Formula; Space group; Case; Method; Remark; Result
initially bare amorphous InGaZnO₄ slab with 6.0 O/nm² removed and 2 Cl added in place of each; -; in-plane supercell area: 1.16 nm2; r²SCAN+rVV10; "a rebuilt layer, which a real surface needn't reach; from a provisional projection; one patch of a glass that a learned potential made"; average Zn-O back-bond ICOHP after surface modification (unbroken bonds, surface Zn with 2 added Cl) -1.69 eV
the reaction NiCp(NO)(g) + SiCl4(g) + 5 H2(g) → NiSi(s) + CpH(g) + 4 HCl(g) + NH3(g) + H2O(g); -; -; CCSD(T) with measured sublimation enthalpies and rev-vdW-DF2's formation energy of the solid; -; enthalpy of reaction at 298 K -1.28 eV
Si2 Ti1; #70; tin atoms randomly occupying silicon lattice sites, 4% of Si sites, equivalent to 2.9 per 100 total lattice sites; DFT (PBEsol); -; "typical Sn–Sn nearest-neighbor distance 4.88 Å; typical nearest-neighbor distance from Sn to Ti 2.64 Å; typical nearest-neighbor distance from Sn to Si 2.65 Å; typical Ti–Ti nearest-neighbor distance 3.15 Å; typical nearest-neighbor distance from Ti to Si 2.54 Å; typical Si–Si nearest-neighbor distance 2.52 Å"
F on N's site with added H near the interface of Al2O3 on GaN(0001); -; 0.4 Å from the Al₂O₃/Ga-face GaN(0001) interface (interface 1), on the GaN side; r2SCAN meta-GGA; "one site in one model; includes a wider rearrangement of the stack; not checked against measurements"; dissociation energy to interstitial H 5.1 Å inside the GaN, Fermi level at the bottom of the GaN conduction band 1.47 eV
interstitial Y in amorphous Ni₅₀Ta₅₀; -; initially placed in the largest voids and relaxed, averaged over sites; r2SCAN meta-GGA; "not checked against measurements; a learned potential made the glass; other atoms move most in some hops"; dissolution energy at the saddle point of the lowest-barrier hop, relative to bulk Y 3.63 eV
the aqueous reaction HF + H16GeSi9 (SMILES [SiH2]1[SiH]2[SiH2][SiH]3[SiH2][SiH]1[SiH2][SiH]([SiH2]2)[GeH2]3) → H17FGeSi9 (SMILES F[SiH]1[SiH2][SiH]2[SiH2][SiH]([GeH3])[SiH2][SiH]([SiH2]1)[SiH2]2); -; undissociated molecules at 1 mol/L in pure water, no explicit solvent; PBE0-D3(BJ)/SMD//B3LYP-D4; "checked against only a few measurements; the continuum hydrates HF too weakly"; ΔG at 25 °C -25.2 kJ mol⁻¹
C; Fd-3m; Ag on C's site, charge 0, spin 3/2, about Td symmetry, nucleus: C with 4 C at 1.52 to 1.54 Å, 5.06 Å from the atom with the most spin, mean of 12 alike; DD-PBE0 on HSE06 geometries; -; "isotropic ¹³C hyperfine coupling constant 2.13 MHz; dipolar ¹³C hyperfine coupling constant T (A∥ = a_iso + 2T) 0.46 MHz; local spin population from Voronoi analysis 0.008 electrons"
amorphous ternary oxide containing gallium and zinc in a mole ratio of 1 to 1; -; "O atom (bonded to 1 Ga and 2 Zn; 3.68 Å from the defect) at an O vacancy holding one H (charge -1; as H on metal; the missing O was bonded to 1 Ga and 3 Zn; nearest metals Zn at 1.7 Å, Ga at 1.7 Å, Zn at 1.8 Å, Zn at 2.1 Å and Zn at 3.7 Å)"; LAK on r²SCAN geometries; "such values missed their lab check; a learned potential made the glass; it may ionize in a larger cell; metals trap two of the electrons; the sign means little, as η is near 1"; oxygen-17 quadrupolar coupling C_Q 3.67 MHz
non-crystalline In–Ga–Zn oxide with [In]:[Ga]:[Zn] = 2:1:3; -; "O atom (bonded to 2 In and 1 Zn; 2.57 Å from the defect) at an O vacancy with one H 2.2 Å away (charge -1; as H on metal; the missing O was bonded to 1 Ga and 2 Zn; the metals nearest to the vacant site are In at 1.6 Å, In at 1.8 Å, Ga at 2.5 Å, Zn at 2.6 Å and Zn at 3.2 Å)"; HSE06 on r²SCAN geometries; "such values missed their lab check; a learned potential made the glass; the structure isn't a minimum in HSE06; metals trap two of the electrons, and in HSE06 such forms are almost never as stable as charge +1; includes a lasting rearrangement of the glass"; oxygen-17 quadrupolar coupling C_Q 6.03 MHz
Cl-for-O substitution in amorphous Ga-Zn oxide with 1 Ga to every 2 Zn; -; on a host O site, original nearest neighbours Ga (1.83 Å), Ga (1.85 Å) and Zn (1.99 Å); r2SCAN meta-GGA; "a learned potential made the glass; not checked against measurements; one site in one model; includes a lasting rearrangement of the glass"; Fermi level, counted upwards from the conduction band minimum, at which the ion takes two electrons and parts into a neutral O vacancy and a distant ion (charge +1) 0.39 eV
amorphous In-Ga-Zn oxide (In:Ga:Zn = 5:1:3); -; "In atom (neighbours O at 2.14, 2.14, 2.14, 2.26, 2.33 and 2.45 Å; nearest metal Zn at 3.06 Å; 2.08 Å from the defect) at an O vacancy (charge +2; the missing O was bonded to 2 In and 2 Zn; nearest metals In at 2.1 Å, Zn at 2.4 Å, In at 2.5 Å, Zn at 2.7 Å and Zn at 2.9 Å)"; r2SCAN meta-GGA; "not checked against measurements; a learned potential made the glass; includes a lasting rearrangement of the glass; without the cell's charged background, about 0.2 eV higher per unit of positive charge; with the core hole its sign may differ"; "initial-state In 1s core-level binding energy shift relative to the In average in the defect-free film 0.36 eV; In 1s BE shift (initial state only, same atom, defective minus pristine) 0.40 eV"
Ru(0001), with a quarter layer of O in hcp hollows (2×2); -; band of the Ru-O stretch of O bonded to three Ru and Si (one mode per cell) at the reacting site after the step SiMe3(NMe2) → SiMe3* + NMe2*, 1.0 nm² cell; rev-vdW-DF2; the product may have lower forms; d_avg of the bonds involved in the stretching mode 2.169 Å
H transfer from adsorbed cyclo[CH₂CH₂CH₂CHCH₂CH₂CHCH] to the Rh(100) surface to form adsorbed cod; -; cod: 1,5-cyclooctadiene; rev-vdW-DF2; not checked against measurements; reaction energy at infinite separation of the adsorbed species -0.31 eV
MoO₂BrI + HI → MoO₂I₂ + HBr (gas-phase protonolysis); -; -; ωB97X-D3(BJ); -; "R_Mo–Br (reacting bond in reactant 1) 2.38 Å; first-reactant Mayer bond order for the Mo–Br bond that undergoes reaction 1.03; Hirshfeld atomic charge on molybdenum in reactant 1 0.79 e; length of the reacting H–I bond in the second reactant 1.61 Å; Mayer bond order of the reacting H-I bond in the second reactant 0.99"
B2 Ti1; #191; Taᵢ diffusion; optB86b-vdW on r²SCAN geometries; "not checked against measurements; may not be converged with the cell's size"; dissolution energy of Ta at the rate-limiting saddle point (reference: bulk tantalum) 14.81 eV
B-for-Mo substitution in amorphous Mo₂C; -; averaged over sites; RPBE on r²SCAN geometries; "not checked against measurements; a learned potential made the glass; sites were chosen for an easy hop of the host's atom"; activation barrier for a jump into an adjacent vacant Mo site 1.14 eV
inward diffusion of F at the Co/Si-terminated CoSi2(110) surface; -; the most weakly bound atom of an adsorbed layer of 4.9 F atoms/nm² (4 per cell), with the others left on the surface, from its most stable site up to 2.15 Å deep to that 2.15 to 4.3 Å deep; r²SCAN+rVV10 + harmonic transition-state theory on rescaled rev-vdW-DF2 geometries and vibrations; "not checked against measurements; metastable, as a structure with a displaced host atom lies over 1 eV lower"; "decadic logarithm of the 200 °C rate coefficient in s⁻¹ 8.3; decadic logarithm of the 300 °C rate coefficient in s⁻¹ 9.2; decadic logarithm of the 400 °C rate coefficient in s⁻¹ 9.8"
wurtzite AlN; -; Be-C pair (BeAl–CN), charge -1, spin 1/2, about C3v symmetry, nucleus: N with 4 Al at 1.88 to 1.93 Å, 3.02 Å from the atom with the most spin, mean of 3 alike; r²SCAN on HSE06 geometries; -; "e²Qq/h (¹⁴N) 0.07 MHz; local spin population from Voronoi analysis 0.033 electrons"
Si(GeH₃)(OH)F-GeH₃ + HO₂⁻ reaction in aqueous solution (Si–Ge bond oxidation, SiGe cluster model); -; microsolvated by 3 additional H2O, c(etchant) = 1 mol/L, oxidation in multiple steps; LC-ωPBE-D3(BJ)/SMD//B3LYP-D4; this method missed its lab check; "G(reactant complex) − G(separated reactants) at 25 °C -24.0 kJ mol⁻¹; ΔG_TS1 vs. isolated reactants (Si–O bond making plus 2 H transfers, T = 25 °C) 18.6 kJ mol⁻¹; ΔG(INT1, adduct) at 25 °C relative to separated reactants -17.3 kJ mol⁻¹; free energy of the second transition state (Si–Ge bond breaking) relative to the isolated reactants at 25 °C 3.2 kJ mol⁻¹; Gibbs free energy of the second intermediate (bond cleaved, new group on the central atom) relative to the separated reactants at 25 °C -13.3 kJ mol⁻¹; Gibbs energy of the third transition state relative to the separated reactants (Ge-O forms, O-O breaks and H transfer, 25 °C) 46.0 kJ/mol"
a-SiO₂ (4.1 OH/nm²); -; "band of the Si-O stretch of O bonded to Mo and Si (mixed with the Si-O stretch of OH bonded to Si; 2 modes per cell) at the reacting site after the step O-H* + (O)2MoCl3* → (O)3MoCl2* + HCl (earlier: MoCl5 binds at O-H and loses Cl as HCl, then the grafted group loses Cl as HCl to another O-H), slab model with a cell area of 1.5 nm²"; rev-vdW-DF2; "such values missed their lab check in r2SCAN+rVV10; one small patch, and a learned potential made the glass; the product may have lower forms"; mean harmonic wavenumber weighted by IR intensity 912 1/cm
wurtzite ZnO; P63mc; Ga on Zn's site next to a vacancy of Zn, net spin 1 μB at charge 0 and 0 μB at charge -1; DD-r²SCAN; such values missed their lab check; "vertical emission energy for radiative electron capture at charge state 0 1.06 eV; vertical optical transition energy for electron ionization at q = -1 2.79 eV; vertical emission energy for recombination of a valence band hole with the defect in charge state -1 0.56 eV; vertical photoionization energy for hole emission from charge state 0 2.29 eV"
amorphous ternary oxide containing gallium and zinc in a mole ratio of 5 to 1; -; "O atom (bonded to 3 Ga; 1.42 Å from the defect) at an O vacancy (charge +2; the missing O was bonded to 3 Ga; nearest metals Ga at 1.6 Å, Ga at 2.2 Å, Ga at 2.6 Å, Ga at 3.3 Å and Ga at 3.4 Å)"; LAK on r²SCAN geometries; "such values missed their lab check; a learned potential made the glass; includes a lasting rearrangement of the glass"; oxygen-17 quadrupolar coupling C_Q 5.31 MHz
Al(CH₃CH(CH₂)CH₃)2* + CuI* → Al(CH₃CH(CH₂)CH₃)2I* + Cu* on Al/Cu-terminated η2-CuAl(001), axes b < c < a; -; -; rev-vdW-DF2; this method missed its lab check; reaction barrier referenced to the separately adsorbed reactants 0.59 eV
a Ga dangling bond (backed by three As) near the interface of HfO2 on GaAs(110); -; 1.0 Å into the GaAs from interface 1, the upper (110) face of GaAs against HfO2, total charge +1, reaction: Ga-H → bare Ga + H in a nearby bond; HSE06 + transition-state theory with a kT/h prefactor; "one path at one site in one model; the bonds that change differ from those named; not checked against measurements"; "log10 of the ZPE-corrected reverse rate constant in s⁻¹ at 125 °C 9.7; log10 of the ZPE-corrected reverse rate constant in s⁻¹ at 400 °C 11.2"